DFT results

crystal  space group  system  theory  broken-bond density [per nm²]  longitudinal modulus along the plane normal [GPa]
CuBe  Pm-3m  (110) cleavage, cut between atomic planes 1.89 Å apart, with Cu and Be outermost on both sides  r2SCAN  79.2  309
dititanium nitride  P4_2/mnm  (001) cleavage, anti-rutile-type structure, cut between atomic planes 1.51 Å apart, with Ti and N outermost on both sides  r2SCAN  16.4  464